DFT results

When Cu₂AgZn in P4/mmm (with the lattice vectors of Pd₂AgZn) is calculated with WC, the near-Fermi-level density of states (DOS, window half-width ≈ 0.2 eV) is 0.312 states/eV per atom and the Fermi-surface average of vF is 9.738 10⁵ m/s.
We ran DFT (PBEsol) on MoPt2Cu in P4/mmm and found that its near-Fermi-level density of states (DOS, window half-width ≈ 0.2 eV) is 0.518 states/eV per atom, its Fermi-surface average of vF is 5.409 10⁵ m/s, its VRH shear modulus G is 122.5 GPa, its Young's modulus (Voigt–Reuss–Hill average) is 316.8 GPa, its elastic stiffness c11 is 466.2 GPa and its elastic stiffness c12 is 117.5 GPa.
When InGa₃NAs₃ in Pm is calculated with r2SCAN+D3(BJ), the near-Fermi-level density of states (DOS, window half-width ≈ 0.2 eV) is 0.031 states/eV per atom.
We ran DFT-LDA on VCo₃Al₂ in P4/mmm and found that its near-Fermi-level density of states (DOS, window half-width ≈ 0.2 eV) is 1.149 states/eV per atom, its spin polarisation in the vicinity of the Fermi level is 15.17 % and its largest on-site spin moment is 0.390 μ_B.
We ran DFT (PBEsol) on Ta₃TiCN₃ in Pm and found that its near-Fermi-level density of states (DOS, window half-width ≈ 0.2 eV) is 0.559 states/eV per atom, its VRH shear modulus G is 203.8 GPa, its Young's modulus (Voigt–Reuss–Hill average) is 504.3 GPa, its Voigt-Reuss-Hill Poisson ratio ν_VRH is 0.237, its longitudinal sound velocity vl (polycrystalline) is 6.825 km/s and its speed of sound (shear waves, polycrystal) is 4.007 km/s.
When HfZrSe2Te2 in P-3m1 is calculated with rVV10, the near-Fermi-level density of states (DOS, window half-width ≈ 0.2 eV) is 0.269 states/eV per atom.
When Ta₅Rh in P4/mmm (+1% equibiaxial strain in (001)) is calculated with HSE12, the near-Fermi-level density of states (DOS, window half-width ≈ 0.2 eV) is 0.596 states/eV per atom, the E_strained − E_unstrained is 3.346 meV atom⁻¹ and the mean biaxial stress (tension positive) is 3.149 GPa.
We ran WC on CoCu₂In₂ in P3m1 and found that its near-Fermi-level density of states (DOS, window half-width ≈ 0.2 eV) is 0.738 states/eV per atom and its spin polarisation in the vicinity of the Fermi level is -21.67 %.